DFT results

## Mg4P6N12S (space group I-43m), electrons
HSE06 with spin–orbit coupling results
Seebeck coefficient (1e+18 cm⁻³ doping, 300 K): -404 uV/K
Seebeck coefficient (1e+19 cm⁻³ doping, 300 K): -214 uV/K
Seebeck coefficient (1e+20 cm⁻³ doping, 300 K): -70 uV/K

## hexagonal BaSi4O9 (space group P-6c2), holes in the valence band
HSE06 with spin–orbit coupling results
Seebeck coefficient (1e+18 cm⁻³ doping, 300 K): 688 uV/K
Seebeck coefficient (1e+19 cm⁻³ doping, 300 K): 489 uV/K
Seebeck coefficient (1e+20 cm⁻³ doping, 300 K): 291 uV/K
Seebeck coefficient (1e+21 cm⁻³ doping, 300 K): 101 uV/K

## RbSb4F13 (space group I4/m), holes
r2SCAN with spin–orbit coupling results
remark: The holes are so heavy that they may hop rather than move in bands, which the calculation assumes
Seebeck coefficient (1e+18 cm⁻³ doping, 300 K): 746 uV/K
Seebeck coefficient (1e+19 cm⁻³ doping, 300 K): 547 uV/K
Seebeck coefficient (1e+20 cm⁻³ doping, 300 K): 349 uV/K
Seebeck coefficient (1e+21 cm⁻³ doping, 300 K): 155 uV/K

## orthorhombic Bi3InO7 (space group C2221), holes in the valence band
HSE06 with spin–orbit coupling results
Seebeck coefficient (1e+18 cm⁻³ doping, 300 K): 659 uV/K
Seebeck coefficient (1e+19 cm⁻³ doping, 300 K): 516 uV/K
Seebeck coefficient (1e+20 cm⁻³ doping, 300 K): 324 uV/K
Seebeck coefficient (1e+21 cm⁻³ doping, 300 K): 154 uV/K

## tetragonal Ag2BeGeO4 (space group I-4), n-type conduction
HSE06 with spin–orbit coupling results
Seebeck coefficient (1e+18 cm⁻³ doping, 300 K): -358 uV/K
Seebeck coefficient (1e+19 cm⁻³ doping, 300 K): -173 uV/K
Seebeck coefficient (1e+20 cm⁻³ doping, 300 K): -49 uV/K

## monoclinic HfZr2Pd4As4 (space group Pm), holes in the valence band
HSE06 with spin–orbit coupling results
Seebeck coefficient (1e+18 cm⁻³ doping, 300 K): -4 uV/K
Seebeck coefficient (1e+19 cm⁻³ doping, 300 K): -4 uV/K
Seebeck coefficient (1e+20 cm⁻³ doping, 300 K): -1 uV/K
Seebeck coefficient (1e+21 cm⁻³ doping, 300 K): 23 uV/K

## tetragonal HoSF (space group P4/nmm), holes in the valence band
r2SCAN with spin–orbit coupling results
Seebeck coefficient (1e+18 cm⁻³ doping, 300 K): 495 uV/K
Seebeck coefficient (1e+19 cm⁻³ doping, 300 K): 301 uV/K
Seebeck coefficient (1e+20 cm⁻³ doping, 300 K): 135 uV/K
Seebeck coefficient (1e+21 cm⁻³ doping, 300 K): 49 uV/K

## cubic K2PtBr6 (space group Fm-3m), n-type conduction
HSE06 with spin–orbit coupling results
Seebeck coefficient (1e+18 cm⁻³ doping, 300 K): -482 uV/K
Seebeck coefficient (1e+19 cm⁻³ doping, 300 K): -287 uV/K
Seebeck coefficient (1e+20 cm⁻³ doping, 300 K): -116 uV/K
Seebeck coefficient (1e+21 cm⁻³ doping, 300 K): -29 uV/K

## tetragonal Cd4BeSe5 (space group I-4), n-type conduction
HSE06 with spin–orbit coupling results
Seebeck coefficient (1e+18 cm⁻³ doping, 300 K): -243 uV/K
Seebeck coefficient (1e+19 cm⁻³ doping, 300 K): -87 uV/K
Seebeck coefficient (1e+20 cm⁻³ doping, 300 K): -23 uV/K

## aluminate sodalite Cd4Al6O12S, n-type conduction
r2SCAN with spin–orbit coupling results
Seebeck coefficient (1e+18 cm⁻³ doping, 300 K): -374 uV/K
Seebeck coefficient (1e+19 cm⁻³ doping, 300 K): -187 uV/K
Seebeck coefficient (1e+20 cm⁻³ doping, 300 K): -56 uV/K

## rhombohedral Ba6SnNb4O18 (space group R-3m), n-type conduction
r2SCAN with spin–orbit coupling results
Seebeck coefficient (1e+18 cm⁻³ doping, 300 K): -751 uV/K
Seebeck coefficient (1e+19 cm⁻³ doping, 300 K): -553 uV/K
Seebeck coefficient (1e+20 cm⁻³ doping, 300 K): -357 uV/K
Seebeck coefficient (1e+21 cm⁻³ doping, 300 K): -167 uV/K

## orthorhombic Na3RhH6 (space group Pnma), n-type conduction
HSE06 with spin–orbit coupling results
Seebeck coefficient (1e+18 cm⁻³ doping, 300 K): -500 uV/K
Seebeck coefficient (1e+19 cm⁻³ doping, 300 K): -304 uV/K
Seebeck coefficient (1e+20 cm⁻³ doping, 300 K): -128 uV/K
Seebeck coefficient (1e+21 cm⁻³ doping, 300 K): -36 uV/K

## cubic MgSc2S4 (space group Fd-3m), holes in the valence band
HSE06 with spin–orbit coupling results
Seebeck coefficient (1e+18 cm⁻³ doping, 300 K): 562 uV/K
Seebeck coefficient (1e+19 cm⁻³ doping, 300 K): 365 uV/K
Seebeck coefficient (1e+20 cm⁻³ doping, 300 K): 185 uV/K
Seebeck coefficient (1e+21 cm⁻³ doping, 300 K): 71 uV/K

## CsAlO2 (space group Fd-3m), electrons
HSE06 with spin–orbit coupling results
Seebeck coefficient (1e+18 cm⁻³ doping, 300 K): -357 uV/K
Seebeck coefficient (1e+19 cm⁻³ doping, 300 K): -171 uV/K
Seebeck coefficient (1e+20 cm⁻³ doping, 300 K): -48 uV/K

## orthorhombic Ca2CdP2 (space group Cmc21), n-type conduction
HSE06 with spin–orbit coupling results
Seebeck coefficient (1e+18 cm⁻³ doping, 300 K): -465 uV/K
Seebeck coefficient (1e+19 cm⁻³ doping, 300 K): -274 uV/K
Seebeck coefficient (1e+20 cm⁻³ doping, 300 K): -125 uV/K
Seebeck coefficient (1e+21 cm⁻³ doping, 300 K): -40 uV/K

## SrLa4Al4TiO15 (space group Cmmm), electrons
HSE06 with spin–orbit coupling results
Seebeck coefficient (1e+18 cm⁻³ doping, 300 K): -668 uV/K
Seebeck coefficient (1e+19 cm⁻³ doping, 300 K): -470 uV/K
Seebeck coefficient (1e+20 cm⁻³ doping, 300 K): -274 uV/K
Seebeck coefficient (1e+21 cm⁻³ doping, 300 K): -94 uV/K